First-principles data

VPtGa [I4mm], (100) facet, d_slab = 9.7 Å; DFT-HSE06 (remark: doubtful: it includes the strain energy of another functional's geometry); surface energy 2.03 J/m²
Hf2N [P-3m1], (11-20) surface, 14.4 Å film; DFT-PBEsol; surface energy 2.41 J/m²
TiWCu [P4/nmm], (100) facet, d_slab = 7.8 Å; vdW-DF (remark: doubtful: it includes the strain energy of another functional's geometry); surface energy 2.63 J/m²
rutile molybdenum dioxide, (110) facet, d_slab = 13.9 Å; DFT-PBEsol; surface energy 1.44 J/m²
Fe2NiP [I-4], (110) surface, 12.5 Å film; DFT-PBEsol; surface energy 1.85 J/m²
PdNiSb [F-43m], (110) facet, d_slab = 4.1 Å; DFT-HSE06 (remark: doubtful: it includes the strain energy of another functional's geometry); surface energy 1.11 J/m²
fluorite-type uranium dinitride, (111) facet, d_slab = 18.1 Å; LDA+SOC; surface energy 1.40 J/m²
L21 Ni2CuSb, (110) facet, d_slab = 6.3 Å; MS-B86bl (remark: doubtful: it includes the strain energy of another functional's geometry); surface energy 1.15 J/m²
sanguite (potassium trichlorocuprate(II)), (010) facet, d_slab = 13.7 Å; DFT-PBEsol (remark: not the ground state); surface energy 0.19 J/m²
Sr2Au3Ga6 [P-62m], (10-10) facet, d_slab = 6.8 Å; AM05 (remark: doubtful: it includes the strain energy of another functional's geometry); surface energy 1.00 J/m²
FeRhCoGa [F-43m], (110) facet, d_slab = 8.2 Å; HISS (remark: doubtful: it includes the strain energy of another functional's geometry); surface energy 1.96 J/m²
Mg3Pd3Ga2 [Cmcm], (001) facet, d_slab = 13.1 Å; HSE12s (remark: doubtful: it includes the strain energy of another functional's geometry); surface energy 0.97 J/m²